[r²SCAN] magnesium copper arsenide MgCuAs in P3m1, (11-20) surface, 4.1 Å slab: mean nearest-neighbor separation = 2.452 Å, film thickness measured between the outermost atomic centers = 2.367 Å, minimum distance between any two atoms = 2.309 Å
[WC] Pd3AgTe in P21/m: DOS near EF (about ±0.2 eV) = 0.379 states/eV per atom
[r²SCAN] L12 Pd3Sn in Pm-3m, Au substituting for Pd, 1 in 24: calculated HOMO-LUMO gap = 0.000 eV
[PBEsol+D3(BJ)] Sn4SeS4 in I4/m (remark: doubtful: it includes the strain energy of another functional's geometry): excess enthalpy over a mechanical mixture of I4/m Sn4S5 and I4/m Sn4Se5 = 1.411 meV per atom